Computed values

r²SCAN+rVV10 run on clean α-Al2O3(0001), surface Al atom (bonded to 3 O, and to N of the adsorbate; 0.3 Å above the adsorbate-free surface's top heavy atom) beside the adsorbed product of the step SiMe2(NMe2)2 → SiMe2(NMe2)* + NMe2*, adsorbed at a surface density of 0.73 × 10¹⁴ per cm² (remark: the product may have lower forms) finished: minimum bond distance r_min(Al–O) = 1.72 Å, longest Al-O bond distance = 1.73 Å, surface–adsorbate Al–N bond length = 1.97 Å